Ba₃Lu₂O₆ in I4/mmm, (101) surface plane, 8.4 Å thick film; HSE; mean distance to the nearest neighbour 2.245 Å; distance between the film's outermost nuclei 7.883 Å; shortest distance between two atoms 2.062 Å
Nb₈Rh in I4/mmm, (110) surface plane, 6.8 Å thick film; LDA; work function 4.43 eV
SrZn₅ in P6/mmm, In at the Zn position (6-fold site), substituted fraction x = 1/30; r2SCAN+SOC; density of states within about 0.4 eV of the Fermi level 0.348 states/eV per atom
CaIrAl5Ga in P4mm; r²SCAN; density of states within about 0.4 eV of the Fermi level 0.328 states/eV per atom
uranyl metaborate in C2/c, ultrathin sheet, 2-layer; PBEsol+U+D4; ionization energy 8.22 eV
In₂SbSe in P4/mmm, (110) surface plane, 5.9 Å thick film; GGA-PBEsol; surface energy 0.25 J/m2
Co₂PtSi₂ in P4/mbm, (100) surface plane, 6.6 Å thick film; r²SCAN; density of states within about 0.2 eV of the Fermi level 0.561 states/eV per atom; spin polarisation near the Fermi level -6.50 %; largest spin moment on one atom 1.554 μB
MnCoPtGa in F-43m, (110) surface, 6.3 Å film; HSE; net moment 1.53 μB/atom
AuCu4 in Immm, (010) surface, 3.5 Å film; GGA-PBEsol; work function 4.63 eV
Ag₂SnSiTe₄ in Fmm2, Au at the Sn position, substituted fraction x = 1/4; GGA-PBEsol; density of states within about 0.4 eV of the Fermi level 0.243 states/eV per atom
ZnN₂F₂ in C2/m, Ga at the Zn position, substituted fraction x = 1/7; HSE06+D3(BJ) (remark: doubtful: it includes the strain energy of another functional's geometry); substitution energy 1.91 eV
Ge3Si2C3 in Fmm2, neutral Ge-on-Si antisite, 64-atom cell, from the pure elements; GGA-PBEsol; defect formation energy 0.84 eV
HfSe3 in P21/m, Si substituting for Se (site 1 of 3), 2.78% Si; r2SCAN+rVV10; lattice constant a 5.329 Å; lattice constant b 3.725 Å; lattice constant c 9.450 Å; mean distance from the doped site to its nearest neighbour 2.239 Å; change in volume per atom -1.571 %
Hf₂Ti₂BiSb in I4mm, In at the Sb position, substituted fraction x = 1/5; r2SCAN-L; density of states within about 0.4 eV of the Fermi level 0.696 states/eV per atom
Cu2CdGeSTe3 in Cm, (010) surface, 12.7 Å film; HSE; electron affinity 4.30 eV
YAsTe in Pnma, (001) surface plane, 6.0 Å thick film; LDA (remark: doubtful: it includes the strain energy of another functional's geometry); surface energy 1.23 J/m2
CsPb₂F₅ in I4/mmm, (100) surface plane, 11.8 Å thick film; GGA-PBEsol (remark: doubtful: the cell's symmetry or starting geometry may have kept it from a lower structure); calculated smallest direct gap 3.318 eV
LaYBiTe in R3m; r²SCAN; lattice constant a 4.538 Å; lattice constant c 22.18 Å
InSbSeTe₂ in R-3m; HSE06+D3; calculated smallest direct gap 0.679 eV
Ba₂Au₅Sb₃ in P-4m2; r²SCAN; density 9.853 g/cm³; mean distance to the nearest neighbour 2.900 Å; lattice constant a 5.256 Å; lattice constant c 9.911 Å; mean distance from Sb to its 4 nearest neighbours 2.865 Å
PtBr₂I₂ in Cmmm, Se at the I position, substituted fraction x = 1/10; HSE06+D3; calculated widest gap near the Fermi level 1.175 eV; calculated gap between filled and empty levels 1.175 eV; net spin moment of the cell 1 μB; largest spin moment on one atom 0.569 μB
CaRhPtGa₂ in P4/nmm, (100) surface plane, 4.2 Å thick film; r²SCAN; work function 3.90 eV
BaSr₂In₃Sn₃H₃ in R3; HSE; volume 25.5 Å³/atom
MgNi2Sb in Fm-3m; HISS; density of states within about 0.4 eV of the Fermi level 0.278 states/eV per atom
FrNa₂P in Pmmn, (100) surface plane, 7.4 Å thick film; r2SCAN+D4; surface energy 0.46 J/m2
KCdBiCl6 in P312, (11-20) surface, 13.8 Å film; vdW-DF3-opt1; electron affinity 3.87 eV
Cd₄Zn₄Se₇Te in Pm, In at the Zn position (site 4 of 4), substituted fraction x = 1/8; r²SCAN; lattice constant a 7.369 Å; lattice constant b 4.254 Å; lattice constant c 14.05 Å; mean distance from the doped site to its 4 nearest neighbours 2.722 Å; change in volume per atom 2.512 %
Li₉BiSb₂ in Immm, (001) surface plane, 6.9 Å thick film; LAK (remark: doubtful: it includes the strain energy of another functional's geometry); surface energy 0.52 J/m2
SrNiSiN in P4/nmm, (100) surface plane, 3.7 Å thick film; HSE (remark: doubtful); calculated band gap 0.37 eV
Ag₂ZnSiS₂Se₂ in P1; r²SCAN; hole mass (harmonic mean over directions) 1.029 m_e
RaGa2SiSe6 in P1, neutral H interstitial, 30-atom cell; r2SCAN+D4; calculated widest gap near the Fermi level 1.106 eV; calculated gap between filled and empty levels 0.981 eV
Ti8MnWCo2 in C2/m; r²SCAN; density of states within about 0.4 eV of the Fermi level 1.202 states/eV per atom